First-principles data

With optB88-vdW//r²SCAN+rVV10, we obtain for the reaction [C4H9S]* + Ru(chd)(CO)3 → [C4H9S]Ru(chd)(CO)2* + CO (Ru(chd)(CO)3 = tricarbonyl(1,3-cyclohexadiene)ruthenium) at a full inhibitor layer of butanethiol (bound by BuSH → C4H9S* + ½ H2; 5.7 per nm²) on bare Ru(0001) (1.57 nm² cell) (remark: not checked against measurements; from a constrained structure, not a true saddle) a transition-state level, with the zero of energy at the separated reactants of 5.81 eV and an activation barrier from the adsorbed state of 6.42 eV. Calculations on the reaction Si-O + HF → Si-F + H-O of one molecule with one Si-O bond in a-SiO2 with a low mass density (single 1.61 Å bond picked for low TS energy, attacked Si 4-fold coordinated by O, leaving O 2-fold coordinated by Si, bond angle at that O 125°) with rev-vdW-DF2 on r²SCAN+rVV10 geometries (remark: barely checked against measurements; the glass is a bond-switching model; probably about 0.2 eV too low, to judge by coupled cluster on molecules; the highest of 2 saddles) yield a ΔE‡ (relative to the separated gas molecule and glass) of 0.38 eV and an Ea (from the molecule's lowest state next to the bond) of 0.60 eV. With rev-vdW-DF2//r²SCAN+rVV10, we obtain for the reaction HfCp(NMe2)3 → Hf(C5H5)(NMe2)2* + NMe2* (HfCp(NMe2)3 = (cyclopentadienyl)tris(dimethylamido)hafnium) at a full inhibitor layer of thiophene (bound by thiophene → C4H4S*; 2.7 per nm²) on bare W(110) (1.48 nm² cell) (remark: not checked against measurements; other bonds change too) a transition-state level, with the zero of energy at the separated reactants of 0.44 eV, an activation barrier from the adsorbed state of 1.30 eV, a change in transition-state energy due to the inhibitor (inhibited − uninhibited, most favorable site on each) of 2.82 eV and a ΔE_rxn (separated reactants → adsorbed products) of -0.71 eV. With HSE06-D3(BJ)//r²SCAN+rVV10, we obtain for the reaction N-H* + Ru(tmm)(CO)3 → N-Ru(CO)3(tmm·H)* (Ru(tmm)(CO)3 = tricarbonyl(trimethylenemethane)ruthenium) on a-Si3N4 slab terminated by NH2 (4.3 nm⁻²) and NH (4.3 nm⁻²) (1.16 nm² supercell) (remark: r2SCAN+rVV10 missed its lab check on barriers; its edge-sharing tetrahedra may be unusually reactive; one patch of a glass that a learned potential made; the reference surface relaxed to a lower form; the saddle may be that of another motion; the slab has a lower form) a transition-state level, with the zero of energy at the separated reactants of 0.35 eV. With r²SCAN+rVV10, we obtain for the reaction WF6 → WF5* + F* at a full inhibitor layer of bis(dimethylamino)dimethylsilane (bound by SiMe2(NMe2)2 + H* → SiC4H12N* + C2H7N; 1.8 per nm²), less one molecule per cell, on amorphous Al2O3 with 7.2 OH/nm² (1.11 nm² supercell) (remark: not checked against measurements; one patch of a glass that a learned potential made; other bonds change too; the slab has a lower form; the top may be a constrained point on the way into the layer) a transition-state level, with the zero of energy at the separated reactants of -0.30 eV and a change in transition-state energy due to the inhibitor (inhibited − uninhibited, most favorable site on each) of 1.16 eV. With rev-vdW-DF2//r²SCAN+rVV10, we obtain for the reaction O-H* + Hf(MeCp)2Me(OMe) → O-Hf(MeCp)2Me* + MeOH (Hf(MeCp)2Me(OMe) = methoxo(methyl)bis(methylcyclopentadienyl)hafnium) at a full inhibitor layer of acetylacetone (enol) (bound by Hacac + OH* → C5H7O2* + H2O; 3.3 per nm²) on amorphous HfO2 with 6.7 OH/nm² (1.19 nm² supercell) (remark: not checked against measurements; a higher saddle may lie on the way; a lower path may exist; a spectator ligand has slipped on or left its metal; a surface atom is drawn up, over an unknown barrier; an unconfirmed saddle; one patch of a glass that a learned potential made) a transition-state level, with the zero of energy at the separated reactants of 2.55 eV, an activation barrier from the adsorbed state of 3.23 eV and a change in transition-state energy due to the inhibitor (inhibited − uninhibited, most favorable site on each) of 3.04 eV.